First-principles data

Ag₁₅InSn₄ [P4/mmm] by r2SCAN+SOC (remark: doubtful) => N(E) within ~0.4 eV of EF 0.320 states/eV per atom
CoAg₂Cu₃ [P-3m1], (10-10) face, 9.2-Å-thick slab by DFT-PBEsol => vacuum work function 4.53 eV
NbMo₂CrN₄ [P3m1] by DFT-r2SCAN => lattice parameter a 2.822 Å, cell parameter along the c axis 11.24 Å
BaPt₄Al₄ [I4/m], (001) face, 9.2-Å-thick slab by r2SCAN+SOC => calculated band gap 0.00 eV
Cs2NaTlF6 [Fm-3m], O substituting for F, 16.7% O by MS-PBEl => total magnetization of the cell 1 μ_B, largest single-site spin moment (m_max) 0.784 μ_B
ZrRuIrAl [F-43m] by DFT-PBEsol => calculated energy of the lowest unoccupied state relative to the highest occupied state 0.087 eV
BaYTeSeH [Pmmm] by DFT-HSE06 => excess enthalpy over a mechanical mixture of P4/mmm BaYSe₂H and P4/mmm BaYTe₂H 24.46 meV atom⁻¹
Ba2Pt4Ga3Sb [C222], neutral Sb-on-Pt antisite (site 1 of 3), 30-atom cell by HISS => N(E) within ~0.4 eV of EF 0.309 states/eV per atom